amorphous InGaZnO4, O atom (bonded to 2 Ga and 1 Zn; 3.04 Å from the defect) at an O vacancy holding two H (charge +2; as one H on metal and a hydroxyl; the missing O was bonded to 3 In and 1 Zn; nearest metals In at 2.0 Å, In at 2.3 Å, In at 2.4 Å, Zn at 2.4 Å and Zn at 3.0 Å) by HSE06 on r2SCAN geometries (remark: such values missed their lab check; a learned potential made the glass) -> ¹⁷O quadrupolar coupling constant C_Q 4.52 MHz
amorphous In-Ga oxide (In:Ga = 2:1), O atom (bonded to 4 In; 4.00 Å from the defect) at interstitial H (charge +1; as a hydroxyl; nearest metals In at 2.6 Å, In at 2.6 Å, In at 2.9 Å, In at 3.2 Å and Ga at 3.4 Å) by r2SCAN (remark: such values missed their lab check; a learned potential made the glass) -> ¹⁷O quadrupolar coupling constant C_Q -3.47 MHz, asymmetry parameter of the nuclear quadrupole interaction 0.62
amorphous oxide with a metal composition of In:Ga:Zn = 5:1:6, O atom (bonded to 3 In and 1 Zn at 2.09 to 2.28 Å), defect-free quenched configuration #3 by r2SCAN with semicore states (remark: such values missed their lab check; a learned potential made the glass) -> ¹⁷O quadrupolar coupling constant C_Q -1.17 MHz
amorphous oxide with a metal composition of In:Ga:Zn = 2:1:2, O atom (bonded to 3 In; 2.98 Å from the defect) at interstitial H (charge -1; as H on metal; nearest metals Zn at 1.8 Å, In at 1.8 Å, Zn at 3.0 Å, Ga at 3.0 Å and In at 3.0 Å) by LAK on r2SCAN geometries (remark: such values missed their lab check; a learned potential made the glass; usually not the lowest form at this charge; includes a lasting rearrangement of the glass) -> ¹⁷O quadrupolar coupling constant C_Q 4.18 MHz
amorphous In-Ga oxide (In:Ga = 1:1), O atom (bonded to 1 In and 2 Ga; 3.58 Å from the defect) at interstitial H (charge -1; as H on metal; nearest metals Ga at 1.7 Å, In at 2.0 Å, Ga at 2.7 Å, In at 3.3 Å and In at 3.3 Å) by r2SCAN (remark: such values missed their lab check; a learned potential made the glass; usually not the lowest form at this charge) -> ¹⁷O quadrupolar coupling constant C_Q 4.50 MHz, asymmetry parameter of the nuclear quadrupole interaction 0.48
amorphous oxide with a metal composition of In:Ga:Zn = 3:1:2, O atom (bonded to 2 In, 1 Ga and 1 Zn; 3.84 Å from the defect) at an O vacancy (charge +2; the missing O was bonded to 3 In and 1 Ga; nearest metals Ga at 2.2 Å, In at 2.3 Å, In at 2.4 Å, In at 2.5 Å and Zn at 3.2 Å) by LAK on r2SCAN geometries (remark: such values missed their lab check; a learned potential made the glass) -> ¹⁷O quadrupolar coupling constant C_Q -2.06 MHz
amorphous ternary oxide containing indium and zinc in a mole ratio of 1 to 5, O atom (bonded to 1 In and 3 Zn; 2.60 Å from the defect) at interstitial H (charge -1; as a hydroxyl; nearest metals Zn at 2.3 Å, Zn at 2.3 Å, In at 2.5 Å, Zn at 2.6 Å and Zn at 2.6 Å) by HSE06 on r2SCAN geometries (remark: such values missed their lab check; a learned potential made the glass; it may ionize in a larger cell; metals trap two of the electrons, and in HSE06 such forms are almost never as stable as charge +1; includes a lasting rearrangement of the glass; the sign means little, as η is near 1) -> ¹⁷O quadrupolar coupling constant C_Q -2.80 MHz
amorphous ternary oxide containing indium and zinc in a mole ratio of 1 to 3, O atom (bonded to 2 In and 2 Zn; 2.84 Å from the defect) at an O vacancy holding one H (charge +1; as H on metal; the missing O was bonded to 1 In and 3 Zn; nearest metals Zn at 1.9 Å, Zn at 1.9 Å, Zn at 2.5 Å, In at 2.7 Å and In at 3.3 Å) by r2SCAN (remark: such values missed their lab check; a learned potential made the glass; the structure isn't a minimum in HSE06) -> ¹⁷O quadrupolar coupling constant C_Q -2.21 MHz, asymmetry parameter of the nuclear quadrupole interaction 0.31